Simulation summary

At the r2SCAN with HSE06 band edges level, the H_i defect in BN (space group F-43m) (remark: a charge may not be stable; such peaks were too low in GaN; not checked against measurements) shows an emission peak if radiative (hole capture at charge 0) of 3.26 eV.
According to ωB97M-V//ωB97X-D3(BJ), the gas-phase dissociation Mo(NtBu)(OH)2⁺ → Mo(OH)2⁺ + NtBu (remark: not checked against measurements) has a dissociation energy at 0 K of 5.00 eV.
According to B2GP-PLYP-D3(BJ)//ωB97X-D3(BJ), the gas-phase dissociative electron attachment e⁻ + Ta(NtBu)(NH2)2 → Ta(NH2)2 + NtBu⁻ (remark: not checked against measurements) has a thermochemical threshold energy at 0 K of 6.02 eV.
At the RPBE level, W on Ta's site in Ta (space group Im-3m) (remark: the same calculation in PBEsol missed its lab check) shows an isotropic principal value of the elastic dipole (positive if it expands the crystal) of -3.1 eV.
According to r2SCAN ΔSCF on r2SCAN+rVV10 geometries, a C atom (bonded to 2 H, O and C) of intact adsorbed EtOH on bare Co(0001) (coverage 1.19 per nm²) (remark: not checked against measurements) has a core-level C 1s binding-energy shift (relative to C bonded to 2 H, O and C in gaseous EtOH, after adding the adsorbate-free surface's work function) of -0.74 eV, an initial-state part of the C 1s shift (relative to C bonded to 2 H, O and C in gaseous EtOH, after adding the adsorbate-free surface's work function) of 1.55 eV and a final-state (screening) part of the C 1s shift (relative to C bonded to 2 H, O and C in gaseous EtOH, after adding the adsorbate-free surface's work function) of -2.29 eV.
At the RPBE level, Ti on W's site next to a vacancy of W in W (space group Im-3m) (in the lowest form on its migration path) (remark: a rival form or path lies close; the same calculation in PBEsol missed its lab check) shows a lowest principal value of the elastic dipole (positive if it expands the crystal) of -10.4 eV, a middle principal value of the elastic dipole (positive if it expands the crystal) of -10.3 eV and a highest principal value of the elastic dipole (positive if it expands the crystal) of -10.1 eV.
At the DD-RSH-CAM level, the H_Si defect in Si (remark: this method missed its lab check) shows a highest stable charge of 1 e.
At the LAK on r2SCAN geometries level, a Zn atom (bonded to 4 O at 1.86 to 2.12 Å) in InGaZnO4 in the amorphous phase (quenched structure 1, no defects) (remark: such values missed their lab check; a learned potential made the glass) shows a quadrupole coupling C_Q of ⁶⁷Zn of -26.9 MHz.
According to hybrid DFT (HSE06), GaN (wurtzite), Li content 4.17% and Nb content 4.17% of cation sites (fully relaxed Ga44Li2Nb2N48 supercell, one special quasi-random structure) (remark: not checked against measurements) has an electromechanical coupling kt² of 1.9 %.
According to r2SCAN+rVV10, one Pd atom on free-standing monolayer 1H-WSe2 with O in place of one Se of the upper face (where it lands from below) has a Bader charge of Pd of 0.06 e, a Hirshfeld moment of Pd of 0.00 μB, a net spin moment of 0 μB, a shortest Pd-Se distance of 2.41 Å and a shortest Pd-W distance of 2.92 Å.
According to DFT (r2SCAN), a freestanding 1.17-nm-thick (010)-oriented thin film of NiSi (space group Pnma) (7 atomic layers thick, top surface covered by an ordered hydrogen overlayer at 3.5 atoms nm⁻²) has a height of H above the film's highest atom of 1.34 Å and a shortest distance from adsorbed H to Si of 1.50 Å.
At the r2SCAN+rVV10 level, Al-doped rutile TiO2 with 1 Al replacing Ti and 1 interstitial H per 8 formula units (lowest-energy configuration found, (001) film under +2% biaxial strain, space group P1) (remark: not checked against measurements) shows a strain energy relative to the stress-free cell of 25.4 meV per formula unit and a mean in-plane stress (positive if tensile) of 6.1 GPa.
According to optB88-vdW//rev-vdW-DF2, cyclo[CH2CH2CH2CH2CH] adsorbed on MoSi2(112), tetragonal polymorph, Si-terminated (remark: the same calculation in rev-vdW-DF2 missed its lab check) has a formation energy (against CH4(g) and H2(g)) of 2.69 eV.
According to r2SCAN+rVV10, (0001)-oriented wurtzite-type GaN between N-terminated WN(0001) electrodes at zero bias (8-cation-plane slab, WN in the NiAs structure epitaxially strained to the slab, atomically abrupt contacts, no domain walls) (remark: not checked against measurements; an electrode reconstructed) has an out-of-plane electric field in the film (negative if it opposes the polarization) of 0.4 MV/cm.
At the PBEsol ΔSCF on r2SCAN+rVV10 geometries level, an N atom (in C4H12NSi; bonded to 2 C and Si; accepting an H bond from O) of the adsorbed product of the step O-H* + SiH2(NEt2)2 → O-SiH2(NEt2)* + HNEt2 on hydroxylated α-Al2O3(0001) surface with 15.3 bridging OH groups per nm² (surface concentration Γ = 0.73 nm⁻²) (remark: not checked against measurements; the product may have lower forms) shows a core-level N 1s binding-energy shift (relative to N bonded to 2 C and Si in gaseous SiH2(NEt2)2) of -0.74 eV.
At the DFT (r2SCAN) level, O-deficient t-ZrO2 (P42/nmc) with 1.56% of O sites vacant and uncompensated (no external stress, supercell composition Zr32O63) (remark: not checked against measurements) shows a shortest edge of the pseudocubic cell of 5.090 Å, a middle edge of the pseudocubic cell of 5.090 Å and a longest edge of the pseudocubic cell of 5.220 Å.